Computed values

At the RPBE on rescaled r2SCAN geometries level, brittle cleavage parallel to the (101) crystallographic plane of tetragonal RuO2 in #136 (rutile-type structure, cut between atomic planes 0.99 Å apart, with O outermost on both sides) (remark: not checked against measurements; alternating moments, which are left out, would lower it) shows a rigid work of separation (both faces together, unrelaxed) of 2.69 J/m² and a peak traction (in rigid separation, estimated at r2SCAN's peak opening) of 30.2 GPa.